Calculated properties

HSE06 on r2SCAN geometries run on amorphous Ga-Zn oxide (Ga:Zn = 2:1), Ga atom (neighbours O at 1.86, 1.87 and 1.87 Å; nearest metal Ga at 2.75 Å; 1.97 Å from the defect) with the most spin in its sphere at an O vacancy holding one H (charge 0; as H on metal; the missing O was bonded to 3 Ga; nearest metals Ga at 1.7 Å, Ga at 2.0 Å, Ga at 2.0 Å, Zn at 3.5 Å and Ga at 3.5 Å) (remark: a learned potential made the glass; this form is never the stable one in HSE06) finished: s-like net spin within the atom's PAW radius = 0.113 electrons, p-projected spin density integrated over the atomic PAW sphere = 0.099 electrons, d contribution to the atomic spin moment inside the PAW sphere = 0.008 electrons
LAK on r2SCAN geometries run on amorphous In-Zn oxide (In:Zn = 1:5), Zn atom (neighbours O at 1.95, 2.01, 2.04 and 2.05 Å; nearest metal Zn at 2.78 Å; 2.26 Å from the defect) at an O vacancy with one H 2.7 Å away (charge 0; as H on metal; the missing O was bonded to 1 In and 2 Zn; the metals nearest to the vacant site are In at 1.7 Å, Zn at 2.2 Å, Zn at 2.5 Å, Zn at 2.6 Å and Zn at 3.1 Å) (remark: a learned potential made the glass; this form is never the stable one in HSE06) finished: s-like net spin within the atom's PAW radius = -0.001 electrons, p-projected spin density integrated over the atomic PAW sphere = -0.001 electrons, d contribution to the atomic spin moment inside the PAW sphere = 0.002 electrons